Computed values

compound, space group, method, remark, energy relative to the composition-weighted average of NaCd2GaO4 and NaZn2GaO4 in their I-42m forms [meV/atom]
NaZnCdGaO4, I-4, RPA@r²SCAN, "doubtful: the k-mesh, or the interpolation on it, may be too coarse", -25.26